Task: estimate the r2SCAN result for trigonal CuPrGeH in P-3m1.
Answer: ΔE<sub>f</sub> -0.63 eV/atom

Task: estimate the r2SCAN+U, scaled to measurement result for trigonal strontium calcium fluoride Sr<sub>2</sub>CaF<sub>6</sub> in P-3m1.
Answer: r²SCAN+U emission energy E<sub>em</sub> of Mn²⁺ 2.33 eV

Q: What does HSE06+D3 give for Cu2AuPS4 in I-42m?
A: The computed E<sub>g</sub> (direct) is 2.16 eV, the computed E<sub>g</sub> (with SOC) is 1.99 eV and the mass per unit volume is 5.65 g/cm3.

Task: estimate the r2SCAN result for the (010) surface plane of orthorhombic calcium lutetium germanide Ca<sub>3</sub>Lu<sub>2</sub>Ge<sub>5</sub> in Cmcm.
Answer: r²SCAN ΔE<sub>ads</sub>(O) -0.92 eV

Q: What does HSE06 give for Pb5O8 in R-3m?
A: The computed E<sub>g</sub> is 2.75 eV.

Task: estimate the r2SCAN result for cubic nickel aluminum silicide Ni<sub>17</sub>Al<sub>12</sub>Si<sub>20</sub> in I-43m.
Answer: magnetization M 0.00 μB/atom

Task: estimate the r2SCAN result for hexagonal IrZn intermetallic in P-6m2.
Answer: average volume per atom 13.8 Å^3/atom

Task: estimate the HSE06 result for rhombohedral InSbO<sub>3</sub> in R-3.
Answer: computed E<sub>g</sub> (direct) 4.18 eV

Task: estimate the r2SCAN result for rhombohedral titanium iron silicide TiFe<sub>5</sub>Si<sub>2</sub> in R-3m.
Answer: magnetization M 0.50 μB/atom

Q: What does r2SCAN+rVV10 give for tetragonal Al<sub>7</sub>CsSb<sub>4</sub>As<sub>2</sub>Te<sub>2</sub> in I-4m2?
A: The magnetization M is 0.00 μB/atom.

Q: What does r2SCAN give for monoclinic MgBe<sub>2</sub>P<sub>2</sub>O<sub>8</sub> in C2/c?
A: The average volume per atom is 11.0 Å^3/atom.

Q: What does r2SCAN+rVV10 give for orthorhombic La<sub>21</sub>Ga<sub>20</sub> intermetallic in Cmmm?
A: The mass per unit volume is 6.12 g/cm3, the E<sub>hull</sub> (compound itself excluded from the hull) is 43 meV/atom, the E<sub>coh</sub> per atom is 4.28 eV/atom and the density of states at the Fermi energy is 0.66 per eV per atom.

Q: What does HSE06 give for monoclinic SnTiCu<sub>2</sub>Cs<sub>2</sub>O<sub>6</sub> in P2/c?
A: The computed E<sub>g</sub> is 2.55 eV.

Q: What does r2SCAN give for the (111) surface of Ti3O in Pmma?
A: The surface energy is 2.27 J/m².

Q: What does r2SCAN give for orthorhombic zirconium germanide Zr<sub>6</sub>Ge<sub>5</sub> in Ibam?
A: The mass per unit volume is 7.11 g/cm3, the E<sub>hull</sub> (compound itself excluded from the hull) is 71 meV/atom, the E<sub>coh</sub> per atom is 5.71 eV/atom and the density of states at the Fermi energy is 0.68 per eV per atom.

Task: estimate the r2SCAN result for trigonal Al<sub>12</sub>Zn<sub>11</sub>Au<sub>8</sub>Pd<sub>16</sub>Zr in P-3m1.
Answer: magnetization M 0.00 μB/atom

Q: What does r2SCAN give for the (11-20) surface plane of rhombohedral cesium palladium carbide Cs<sub>13</sub>Pd<sub>5</sub>C<sub>12</sub> in R-3?
A: The work function φ is 1.70 eV.

Q: What does r2SCAN give for tetragonal Zr<sub>6</sub>Pd<sub>2</sub>Zn intermetallic in I4/mmm?
A: The magnetization M is 0.00 μB/atom.

Q: What does r2SCAN give for the (001) surface plane of orthorhombic In<sub>24</sub>GeBi<sub>22</sub>Te in Pmm2?
A: The r²SCAN ΔE<sub>ads</sub>(H) is -0.39 eV, the r²SCAN ΔE<sub>ads</sub>(Cl) is -1.00 eV and the difference in adsorption energies (H minus Cl) at the r²SCAN level is 0.61 eV.

Q: What does r2SCAN give for monoclinic Se<sub>6</sub>S in C2?
A: The magnetization M is 0.00 μB/atom.

Task: estimate the PET-MAD, on structures that it relaxed and DFT didn't result for the (11-2) surface plane of monoclinic Cu<sub>4</sub>Be intermetallic in P2<sub>1</sub>/m (remark: on (11−2), next to Be and Cu).
Answer: machine-learned force field (MLFF) energy of side-by-side H<sub>2</sub>O dissociation products at MLFF-optimized geometries -1.67 eV

Q: What does r2SCAN give for tetragonal Sc<sub>2</sub>HfTiOs<sub>4</sub> intermetallic in I4/mmm?
A: The average volume per atom is 16.1 Å^3/atom.

Task: estimate the r2SCAN result for the (1-11) surface plane of triclinic Ti<sub>8</sub>GeSi<sub>7</sub> in P-1.
Answer: r²SCAN ΔE<sub>ads</sub>(F) -1.44 eV

Q: What does HSE06 give for orthorhombic potassium lanthanum niobium oxide KLaNb<sub>4</sub>O<sub>12</sub> in Pmc2<sub>1</sub>?
A: The computed E<sub>g</sub> (direct) is 4.26 eV.

Task: estimate the HSE06 result for LiHf2N3 in P-3m1.
Answer: computed E<sub>g</sub> 2.88 eV

Q: What does RPBE give for the (001) surface plane of tetragonal lanthanum iron cobalt silicide La<sub>4</sub>FeCo<sub>3</sub>Si<sub>4</sub> in P-42m?
A: The DFT (RPBE) adsorption energy for N* is -0.77 eV.

Q: What does r2SCAN+rVV10 give for cubic mercury zinc telluride HgZn<sub>3</sub>Te<sub>4</sub> in P-43m?
A: The shear modulus G is 21 GPa and the E-modulus is 55 GPa.

Task: estimate the r2SCAN+rVV10 result for orthorhombic cadmium sulfide CdS<sub>2</sub> in Pnnm.
Answer: bulk elastic modulus 69 GPa

Q: What does r2SCAN give for the (10-11) surface of ReB2 in R-3m?
A: The surface energy is 2.62 J/m².

Task: estimate the r2SCAN result for trigonal MnCr<sub>2</sub>GeC<sub>6</sub>Te<sub>2</sub> in P3m1.
Answer: average volume per atom 16.9 Å^3/atom

Task: estimate the an estimate of Ce³⁺'s light (r2SCAN+U ΔSCF and a learned potential's force constants) result for rhombohedral yttrium oxide fluoride in R-3m.
Answer: predicted Stokes shift ΔS of the Ce³⁺ activator 0.22 eV and predicted full width at half maximum of each of the two Ce³⁺ emission sub-bands at room temperature 202 meV

Q: What does r2SCAN give for tetragonal SnCu<sub>3</sub>S<sub>4</sub>?
A: The average volume per atom is 19.2 Å^3/atom.